Calculated properties

Ti-O bond breaking by acid hydrolysis (H3O⁺, aqueous) in the Ti(OH)3-OTi(OH)3 cluster model of TiO2, 1 further explicit water, etchant at 1 mol/L, hydrolysis by PBE0-D3(BJ)/SMD//B3LYP-D4 (remark: this method missed its lab check; the metal has fewer neighbors than in many solids, so may react far more easily than its film; the metal may hold too few waters; with so few waters the barrier may be far off; ωB97M-V's barriers on metals are below measured ones; forms with a further bridge, which can be much lower, were left out) → Gibbs energy barrier at 25 °C (largest rise from the reactants or any minimum reached first) 51.0 kJ/mol, log10 of the Eyring rate per bond in s⁻¹ (25 °C, 1 mol/L of etchant) 3.9
hydrolytic cleavage of the silicon–oxygen bond of the low-k organosilicate model compound Si(CH3)(OH)2-OSiH3 by H3O⁺ in aqueous acid, 2 further explicit waters, etchant at 1 mol/L, associative path by DLPNO-CCSD(T)/CBS//B3LYP-D4 plus ωB97M-V/SMD solvation (remark: this method missed its lab check; probably too high, as the hydronium must stay beside the bond) → Gibbs energy barrier at 25 °C (largest rise from the reactants or any minimum reached first) 92.3 kJ/mol, log10 of the Eyring rate per bond in s⁻¹ (25 °C, 1 mol/L of etchant) -3.4
NH3-assisted aqueous-phase reaction GeH(OH)2-GeH3 + H2O (Ge–Ge cleavage, Ge cluster model), 3 further explicit waters, etchant at 1 mol/L, associative path by r²SCAN-D4/SMD//B3LYP-D4 (remark: this method missed its lab check; ωB97M-V's barriers for Ge and SiGe are far above those from measured etch rates) → Gibbs energy barrier at 25 °C (largest rise from the reactants or any minimum reached first) 92.7 kJ/mol, log10 of the Eyring rate per bond in s⁻¹ (25 °C, 1 mol/L of etchant) -3.4
the aqueous cleavage of the Si-O bond of Si(OSiH3)3-OH (a cluster model of SiO2) by NH3, 3 further explicit waters, etchant at 1 mol/L, an alternative to the lowest path found, associative path by r²SCAN-D4/SMD//B3LYP-D4 (remark: this method missed its lab check) → Gibbs energy barrier at 25 °C (largest rise from the reactants or any minimum reached first) 118.9 kJ/mol
aqueous oxidation of the Si-Si bond of SiH(OSiH3)(SiH3)-SiH3 (a cluster model of silicon's native oxide) by H2SO5, 3 further explicit waters, etchant at 1 mol/L, its parts already together, an alternative to the lowest path found, one-step oxidation by ωB97M-V/SMD//B3LYP-D4 (remark: this method missed its lab check) → Gibbs energy barrier at 25 °C (largest rise from the reactants or any minimum reached first) 120.0 kJ/mol
aqueous cleavage of the Si-Ge bond of Si(OH)-Ge at a corner of a ten-atom cage cut from silicon and capped with H, as on a (111) face, with Si elsewhere (a cluster model of SiGe) by F⁻, 3 further explicit waters, etchant at 1 mol/L, associative path by PBE0-D3(BJ)/SMD//B3LYP-D4 (remark: this method missed its lab check; ωB97M-V's barriers for Ge and SiGe are far above those from measured etch rates) → Gibbs energy barrier at 25 °C (largest rise from the reactants or any minimum reached first) 60.0 kJ/mol, log10 of the Eyring rate per bond in s⁻¹ (25 °C, 1 mol/L of etchant) 2.3
the aqueous cleavage of the In-O bond of In(OH)2(H2O)-OIn(OH)2(H2O) (a cluster model of In2O3) by Cl⁻, 3 further explicit waters, etchant at 1 mol/L, a path on which the metal first binds the new group by LC-ωPBE-D3(BJ)/SMD//B3LYP-D4 (remark: this method missed its lab check; the metal has fewer neighbors than in many solids, so may react far more easily than its film; the metal may hold too few waters; ωB97M-V's barriers on metals are below measured ones; forms with a further bridge, which can be much lower, were left out) → Gibbs energy barrier at 25 °C (largest rise from the reactants or any minimum reached first) 41.2 kJ/mol, log10 of the Eyring rate per bond in s⁻¹ (25 °C, 1 mol/L of etchant) 5.6
reaction of H3PO4 with Hf(OH)2F–OHf(OH)3 (model compound for HfO2) that cleaves the Hf–O linkage in aqueous solution, 3 further explicit waters, etchant at 1 mol/L, an alternative to the lowest path found, a path on which the metal first binds the new group by LC-ωPBE-D3(BJ)/SMD//B3LYP-D4 (remark: this method missed its lab check; the metal has fewer neighbors than in many solids, so may react far more easily than its film; the metal may hold too few waters; ωB97M-V's barriers on metals are below measured ones; forms with a further bridge, which can be much lower, were left out) → Gibbs energy barrier at 25 °C (largest rise from the reactants or any minimum reached first) 51.9 kJ/mol
Ge–H cleavage of Ge(GeH3)3-H by NH2O⁻ (germanium cluster model, aqueous), 3 further explicit waters, etchant at 1 mol/L, direct path with no adduct by LC-ωPBE-D3(BJ)/SMD//B3LYP-D4 (remark: this method missed its lab check; ωB97M-V's barriers for Ge and SiGe are far above those from measured etch rates) → Gibbs energy barrier at 25 °C (largest rise from the reactants or any minimum reached first) 126.4 kJ/mol, log10 of the Eyring rate per bond in s⁻¹ (25 °C, 1 mol/L of etchant) -9.3
the aqueous cleavage of the Si-O bond of Si-OH at a corner of the cage Si4O6, whose other corners bear H (a cluster model of SiO2) by OH⁻, 3 further explicit waters, etchant at 1 mol/L, an alternative to the lowest path found, associative path by LC-ωPBE-D3(BJ)/SMD//B3LYP-D4 (remark: this method missed its lab check) → Gibbs energy barrier at 25 °C (largest rise from the reactants or any minimum reached first) 62.6 kJ/mol
the aqueous cleavage of the Si-Ge bond of Si(GeH3)3-GeH3 (a cluster model of SiGe) by OH⁻ with N(CH3)4⁺, 3 further explicit waters, etchant at 1 mol/L, its parts already together, associative path by r²SCAN-D4/SMD//B3LYP-D4 (remark: this method missed its lab check; ωB97M-V's barriers for Ge and SiGe are far above those from measured etch rates) → Gibbs energy barrier at 25 °C (largest rise from the reactants or any minimum reached first) 59.9 kJ/mol, log10 of the Eyring rate per bond in s⁻¹ (25 °C, 1 mol/L of preassociated etchant) 2.3
attack of the F⁻ ion on Si(SiH3)3–Br (a cluster mimicking halogen-etched silicon) with Si–Br bond cleavage under aqueous conditions, no further explicit waters, etchant at 1 mol/L, direct path with no adduct by ωB97M-V/C-PCM//B3LYP-D4 (remark: this method missed its lab check; rough, as its top isn't a saddle; with so few waters the barrier may be far off) → Gibbs energy barrier at 25 °C (largest rise from the reactants or any minimum reached first) 20.0 kJ/mol, log10 of the Eyring rate per bond in s⁻¹ (25 °C, 1 mol/L of etchant) 9.3
Si–N bond cleavage in the silicon nitride cluster model Si(NHSiH3)2(NH2)-NH2 by F⁻ with NH4⁺ in aqueous solution, 3 further explicit waters, etchant at 1 mol/L, its parts already together, an alternative to the lowest path found, associative path by r²SCAN-D4/SMD//B3LYP-D4 (remark: this method missed its lab check; ωB97M-V's Si-N barriers are far below those from measured etch rates) → Gibbs energy barrier at 25 °C (largest rise from the reactants or any minimum reached first) 43.0 kJ/mol
the aqueous cleavage of the Si-O bond of Si(OSiH3)3-OSiH3 (a cluster model of SiO2) by HF2⁻ with NH4⁺, 3 further explicit waters, etchant at 1 mol/L, its parts already together, an alternative to the lowest path found, associative path by ωB97M-V/C-PCM//B3LYP-D4 (remark: this method missed its lab check) → Gibbs energy barrier at 25 °C (largest rise from the reactants or any minimum reached first) 70.6 kJ/mol
solution-phase oxidation by ClO⁻ of the Si–Si linkage in Si(SiH3)(OH)2–SiH3 (a cluster mimicking silicon, with water as solvent), 3 further explicit waters, etchant at 1 mol/L, one-step oxidation by DLPNO-CCSD(T)/CBS//B3LYP-D4 plus ωB97M-V/SMD solvation (remark: this method missed its lab check; only the oxidant's O transfer was searched, and its Cl transfer may be much faster) → Gibbs energy barrier at 25 °C (largest rise from the reactants or any minimum reached first) 44.5 kJ/mol, log10 of the Eyring rate per bond in s⁻¹ (25 °C, 1 mol/L of etchant) 5.0
the aqueous cleavage of the Si-C bond of SiF3-CH2NH2 (a cluster model of a low-k film, as made or after a plasma) by water, 3 further explicit waters, in pure water, associative path by ωB97M-V/SMD//B3LYP-D4 (remark: this method missed its lab check) → Gibbs energy barrier at 25 °C (largest rise from the reactants or any minimum reached first) 134.2 kJ/mol, log10 of the Eyring rate per bond in s⁻¹ (25 °C, in pure water) -10.7